First-principles data

Q: What does a learned potential, harmonic, on a structure that the potential relaxed and DFT didn't give for Te7Se2O18 (C2)?
A: The lowest optical phonon at Γ (negative if imaginary) by a learned potential is 31 cm⁻¹, the highest phonon at Γ without the LO shift by a learned potential is 969 cm⁻¹, the lowest phonon among the waves that double the cell (negative if imaginary) by a learned potential is 17 cm⁻¹, the most imaginary phonon (negative, or 0 if there is none) by a learned potential is 0 cm⁻¹, the top of the phonon spectrum by a learned potential is 992 cm⁻¹ and the mean phonon frequency by a learned potential is 340 cm⁻¹.

Task: estimate the PET-MAD, harmonic, on a structure that the potential relaxed and DFT didn't result for ThBN (#63) (element: B).
Answer: lowest optical phonon at Γ (negative if imaginary) by a learned potential 101 cm⁻¹, highest phonon at Γ without the LO shift by a learned potential 960 cm⁻¹, lowest phonon among the waves that double the cell (negative if imaginary) by a learned potential 67 cm⁻¹, most imaginary phonon (negative, or 0 if there is none) by a learned potential 0 cm⁻¹, top of the phonon spectrum by a learned potential 961 cm⁻¹ and mean phonon frequency by a learned potential 386 cm⁻¹

Task: estimate the a learned potential, harmonic, on a structure that the potential relaxed and DFT didn't result for Ba2PbMoO6 (R3).
Answer: lowest optical phonon at Γ (negative if imaginary) by a learned potential 52 cm⁻¹, highest phonon at Γ without the LO shift by a learned potential 766 cm⁻¹, lowest phonon among the waves that double the cell (negative if imaginary) by a learned potential -18 cm⁻¹, most imaginary phonon (negative, or 0 if there is none) by a learned potential -23 cm⁻¹ and top of the phonon spectrum by a learned potential 784 cm⁻¹

Task: estimate the PET-OMAD, harmonic (on a structure that the potential relaxed and DFT didn't) result for BiCuSCl2 (#63) (element: Cu).
Answer: lowest optical phonon at Γ (negative if imaginary) by a learned potential -45 cm⁻¹, highest phonon at Γ without the LO shift by a learned potential 329 cm⁻¹, lowest phonon among the waves that double the cell (negative if imaginary) by a learned potential -44 cm⁻¹, most imaginary phonon (negative, or 0 if there is none) by a learned potential -45 cm⁻¹ and top of the phonon spectrum by a learned potential 329 cm⁻¹

Task: estimate the PET-OMAD, harmonic (on a structure that the potential relaxed and DFT didn't) result for HfGeSi (#63) (element: Ge).
Answer: lowest optical phonon at Γ (negative if imaginary) by a learned potential 89 cm⁻¹, highest phonon at Γ without the LO shift by a learned potential 298 cm⁻¹, lowest phonon among the waves that double the cell (negative if imaginary) by a learned potential 61 cm⁻¹, most imaginary phonon (negative, or 0 if there is none) by a learned potential 0 cm⁻¹, top of the phonon spectrum by a learned potential 312 cm⁻¹ and mean phonon frequency by a learned potential 191 cm⁻¹

Task: estimate the PET-MAD, harmonic, on a structure that the potential relaxed and DFT didn't result for BaCd2Pb2 intermetallic (#139) (element: Ba).
Answer: lowest optical phonon at Γ (negative if imaginary) by a learned potential 32 cm⁻¹, highest phonon at Γ without the LO shift by a learned potential 152 cm⁻¹, lowest phonon among the waves that double the cell (negative if imaginary) by a learned potential -5 cm⁻¹ and top of the phonon spectrum by a learned potential 155 cm⁻¹

Task: estimate the a learned potential, harmonic, on a structure that the potential relaxed and DFT didn't result for BaSnSbH (#160) (element: Ba).
Answer: lowest optical phonon at Γ (negative if imaginary) by a learned potential 75 cm⁻¹, highest phonon at Γ without the LO shift by a learned potential 831 cm⁻¹, lowest phonon among the waves that double the cell (negative if imaginary) by a learned potential 45 cm⁻¹, most imaginary phonon (negative, or 0 if there is none) by a learned potential 0 cm⁻¹, top of the phonon spectrum by a learned potential 897 cm⁻¹ and mean phonon frequency by a learned potential 250 cm⁻¹

Task: estimate the a learned potential, harmonic, on a structure that the potential relaxed and DFT didn't result for magnesium iridium germanide (MgIrGe) (#62) (element: Ge).
Answer: lowest optical phonon at Γ (negative if imaginary) by a learned potential 70 cm⁻¹, highest phonon at Γ without the LO shift by a learned potential 296 cm⁻¹, lowest phonon among the waves that double the cell (negative if imaginary) by a learned potential 38 cm⁻¹, most imaginary phonon (negative, or 0 if there is none) by a learned potential 0 cm⁻¹, top of the phonon spectrum by a learned potential 314 cm⁻¹ and mean phonon frequency by a learned potential 180 cm⁻¹

Task: estimate the PET-MAD, harmonic, on a structure that the potential relaxed and DFT didn't result for potassium beryllium antimonide (KBe2Sb2) (#139).
Answer: lowest optical phonon at Γ (negative if imaginary) by a learned potential 76 cm⁻¹, highest phonon at Γ without the LO shift by a learned potential 365 cm⁻¹, lowest phonon among the waves that double the cell (negative if imaginary) by a learned potential 33 cm⁻¹, most imaginary phonon (negative, or 0 if there is none) by a learned potential 0 cm⁻¹, top of the phonon spectrum by a learned potential 421 cm⁻¹ and mean phonon frequency by a learned potential 197 cm⁻¹

Q: What does a learned potential, harmonic, on a structure that the potential relaxed and DFT didn't give for SnB2O3F2 (#143) (element: Sn)?
A: The lowest optical phonon at Γ (negative if imaginary) by a learned potential is 91 cm⁻¹, the highest phonon at Γ without the LO shift by a learned potential is 1074 cm⁻¹, the lowest phonon among the waves that double the cell (negative if imaginary) by a learned potential is 48 cm⁻¹, the most imaginary phonon (negative, or 0 if there is none) by a learned potential is 0 cm⁻¹, the top of the phonon spectrum by a learned potential is 1236 cm⁻¹ and the mean phonon frequency by a learned potential is 520 cm⁻¹.

Task: estimate the a learned potential, harmonic, on a structure that the potential relaxed and DFT didn't result for IF7 (#31).
Answer: lowest optical phonon at Γ (negative if imaginary) by a learned potential 23 cm⁻¹, highest phonon at Γ without the LO shift by a learned potential 760 cm⁻¹, lowest phonon among the waves that double the cell (negative if imaginary) by a learned potential 15 cm⁻¹, most imaginary phonon (negative, or 0 if there is none) by a learned potential 0 cm⁻¹, top of the phonon spectrum by a learned potential 785 cm⁻¹ and mean phonon frequency by a learned potential 355 cm⁻¹

Q: What does a learned potential, harmonic, on a structure that the potential relaxed and DFT didn't give for lead lanthanum selenide (PbLa2Se4) (#122)?
A: The lowest optical phonon at Γ (negative if imaginary) by a learned potential is 32 cm⁻¹, the highest phonon at Γ without the LO shift by a learned potential is 177 cm⁻¹, the lowest phonon among the waves that double the cell (negative if imaginary) by a learned potential is 35 cm⁻¹, the most imaginary phonon (negative, or 0 if there is none) by a learned potential is 0 cm⁻¹, the top of the phonon spectrum by a learned potential is 200 cm⁻¹ and the mean phonon frequency by a learned potential is 112 cm⁻¹.